Within ωB97M-V/SMD//B3LYP-D4 with no outer waters, the [TeO2(C2H3O2)(OH)3]²⁻ anion in water (octahedral, singlet, ligand bound by 1 carboxyl O; ligand, in any protonation state: acetate) is found to have an IAO partial charge of Te of 2.73 e, an intrinsic atomic orbital charge on the acetate ligand of -0.68 e, an average partial charge on an oxo oxygen atom from intrinsic atomic orbital analysis of -1.19 e, an average IAO charge per hydroxide ligand of -0.55 e and a maximum hydrogen IAO charge of 0.396 e.